Simulation summary

r2SCAN+rVV10 predicts that the (100) surface of BaSr2Si3N6 in P21/c has an ionisation potential from a semi-local functional of 1.37 eV and an electron affinity at the semilocal level of -1.91 eV.
r2SCAN+rVV10 gives the CaHg3Cd3O6(OH)Cl (0001) surface in P-3m1 an ionisation potential from a semi-local functional of 8.01 eV and an electron affinity at the semilocal level of 6.54 eV.
r2SCAN+rVV10 predicts that the YBi2ScO8 (22-1) surface in C2/c (remark: about 1.2 eV less on a face of like energy; a learned potential puts a cut that couldn't be used 0.14 J/m² lower) has an ionisation potential from a semi-local functional of 7.59 eV and an electron affinity at the semilocal level of 6.19 eV.
r2SCAN+rVV10 gives the LaPS (001) surface in Pnma an ionisation potential from a semi-local functional of 5.18 eV and an electron affinity at the semilocal level of 4.69 eV.
r2SCAN+rVV10 gives the W3S14 (0001) surface in P3 (against: water) an ionisation potential from a semi-local functional of 5.80 eV and an electron affinity at the semilocal level of 3.74 eV.
r2SCAN+rVV10 predicts that the AgCl (001) surface in P63/mmc (remark: about 0.9 eV more on a face of like energy) has an ionisation potential from a semi-local functional of 6.15 eV and an electron affinity at the semilocal level of 4.47 eV. In experiments on AgCl (Fm-3m), the ionisation energy is 6 eV (photoemission threshold) and the electron affinity is 3 eV.
r2SCAN+rVV10 gives the PbTeO4 (100) surface in C2/c an ionisation potential from a semi-local functional of 5.49 eV and an electron affinity at the semilocal level of 3.02 eV.
r2SCAN+rVV10 gives the Rb2Si4O9 (10-10) surface in P63/m an ionisation potential from a semi-local functional of 6.17 eV and an electron affinity at the semilocal level of 0.57 eV.
r2SCAN+rVV10 predicts that the BiInF8 (001) surface in P-1 has an ionisation potential from a semi-local functional of 10.94 eV and an electron affinity at the semilocal level of 7.92 eV.
r2SCAN+rVV10 predicts that the RaLaSiO2N2H (001) surface in Pnma (remark: about 1.4 eV more on a face of like energy; the crystal distorts in a learned potential) has an ionisation potential from a semi-local functional of 3.02 eV and an electron affinity at the semilocal level of -0.24 eV.
r2SCAN+rVV10 gives the TeO3 (21-31) surface in R-3c (atoms: as cut) an ionisation potential from a semi-local functional of 7.55 eV and an electron affinity at the semilocal level of 5.47 eV.
r2SCAN+rVV10 gives the In3O2(OH)4F (001) surface in P21/m an ionisation potential from a semi-local functional of 8.57 eV and an electron affinity at the semilocal level of 5.54 eV.
r2SCAN+rVV10 predicts that the ordered Mg0.8Cd0.2Te (010) surface in Cm (against: water) has an ionisation potential from a semi-local functional of 5.97 eV and an electron affinity at the semilocal level of 3.20 eV.
r2SCAN+rVV10 gives the (11-20) surface of K3SbTe3 in R3m an ionisation potential from a semi-local functional of 3.25 eV and an electron affinity at the semilocal level of 2.20 eV.
r2SCAN+rVV10 predicts that the KNH2 (001) surface in P21/m (remark: about 1.0 eV less on a face of like energy) has an ionisation potential from a semi-local functional of 4.00 eV and an electron affinity at the semilocal level of 1.31 eV.
r2SCAN+rVV10 gives the (010) surface of Hg5(SO4)S4 in P1 (remark: a learned potential puts a cut that couldn't be used 0.10 J/m² lower; the crystal distorts in a learned potential) an ionisation potential from a semi-local functional of 6.25 eV and an electron affinity at the semilocal level of 4.46 eV.
r2SCAN+rVV10 predicts that the Tl8Al4Si2Te3Se11 (01-1) surface in P1 has an ionisation potential from a semi-local functional of 4.47 eV and an electron affinity at the semilocal level of 2.88 eV.
r²SCAN predicts that the MgSc2O4 (100) surface in Fd-3m has an ionisation potential from a semi-local functional of 6.08 eV and an electron affinity at the semilocal level of 1.62 eV.
r2SCAN+rVV10 predicts that the BiZnReO7 (0001) surface in P-3 has an ionisation potential from a semi-local functional of 9.29 eV and an electron affinity at the semilocal level of 7.70 eV.
r2SCAN+rVV10 gives the Sc4O4(OH)2S (0001) surface in R-3m an ionisation potential from a semi-local functional of 2.61 eV and an electron affinity at the semilocal level of 0.10 eV.
r2SCAN+rVV10 predicts that the Cr2Sn3O8(P2O7)2 (001) surface in P-1 has an ionisation potential from a semi-local functional of 8.91 eV and an electron affinity at the semilocal level of 6.25 eV.
r2SCAN+rVV10 gives the CsScO2 (0001) surface in P63/mmc an ionisation potential from a semi-local functional of 1.72 eV and an electron affinity at the semilocal level of -1.19 eV.
r²SCAN gives the Y3ScO6 (111) surface in Ia-3 an ionisation potential from a semi-local functional of 6.18 eV and an electron affinity at the semilocal level of 1.85 eV.
r²SCAN gives the RbDyO2 (0001) surface in P63/mmc (remark: 4f levels left out) an ionisation potential from a semi-local functional of 1.55 eV and an electron affinity at the semilocal level of -2.76 eV.
r2SCAN+rVV10 gives the ordered W0.5Mo0.5S2 (001) surface in Pnma (against: TiO2) an ionisation potential from a semi-local functional of 5.39 eV and an electron affinity at the semilocal level of 4.32 eV.
r2SCAN+rVV10 gives the half-Heusler ThPtSn (100) surface (atoms: as cut) an ionisation potential from a semi-local functional of 4.46 eV and an electron affinity at the semilocal level of 3.60 eV.
r2SCAN+rVV10 predicts that the (001) surface of RbAl7O2N6 in I-4m2 has an ionisation potential from a semi-local functional of 0.88 eV and an electron affinity at the semilocal level of -3.25 eV.
r2SCAN+rVV10 gives the (110) surface of CdAu2O4 in I41/a (remark: a learned potential puts a cut that couldn't be used 0.17 J/m² lower) an ionisation potential from a semi-local functional of 6.34 eV and an electron affinity at the semilocal level of 4.61 eV.
r2SCAN+rVV10 gives the InNHBr (010) surface in Pmn21 an ionisation potential from a semi-local functional of 6.77 eV and an electron affinity at the semilocal level of 4.79 eV.
r2SCAN+rVV10 predicts that the BiGaF8 (001) surface in P-1 has an ionisation potential from a semi-local functional of 11.07 eV and an electron affinity at the semilocal level of 7.52 eV.
r2SCAN+rVV10 predicts that the PtTh2N2 (01-11) surface in P-3m1 has an ionisation potential from a semi-local functional of 4.31 eV and an electron affinity at the semilocal level of 3.75 eV.
r2SCAN+rVV10 gives the KNa2In(PO4)2 (01-11) surface in P-3 (remark: about 1.2 eV more on a face of like energy; a learned potential puts a cut that couldn't be used 0.07 J/m² lower) an ionisation potential from a semi-local functional of 5.82 eV and an electron affinity at the semilocal level of 1.31 eV.